First-principles data

crystal & symmetry & case & functional & remark & result \\
\hline
Cd₂Sr₂SiGe & P4mm, no. 99 & - & hybrid DFT (HSE06) & - & calculated band gap Eg 0.00 eV \\
2H-Au & - & +0.5% strain applied along the [112̄0] axis & DFT-LDA & without LO-TO splitting & maximum zone-center phonon frequency (no LO-TO splitting) 162 cm^-1 \\
SrO₂ & Cmcm, no. 63 & - & hybrid DFT (HSE06) & - & calculated Eg (direct) 4.792 eV \\
Bi₂Zn₃Sr₃AsH₃ & R3, no. 146 & - & DFT-LDA & - & B0 56 GPa \\